First-principles data

tetragonal BaIr2GaAs (barium iridium gallium arsenide) (space group I4mm)
functional: DFT (r2SCAN)
enthalpy of formation: -0.7 eV/atom

orthorhombic Dy(SO4)F (space group Pnma)
functional: DFT (r2SCAN)
enthalpy of formation: -2.8 eV/atom

Ba2CeCrO6 (space group I4/mmm)
functional: r2SCAN+U
enthalpy of formation: -3.0 eV/atom

orthorhombic Ca2Rh2Ge (calcium rhodium germanide) (space group Fdd2)
functional: DFT (r2SCAN)
enthalpy of formation: -0.7 eV/atom

cubic La3Au3Bi4 intermetallic (space group I-43d)
functional: r2SCAN+rVV10
enthalpy of formation: -0.9 eV/atom

orthorhombic FeTa2Se5 (iron tantalum selenide) (space group Cmcm)
functional: r2SCAN+rVV10
enthalpy of formation: -0.8 eV/atom

tetragonal Fe3Pd12Ag intermetallic (space group P4/mmm)
functional: DFT (r2SCAN)
enthalpy of formation: -0.1 eV/atom

rhombohedral PbHg2TeO6 (space group R-3)
functional: DFT (r2SCAN)
enthalpy of formation: -0.9 eV/atom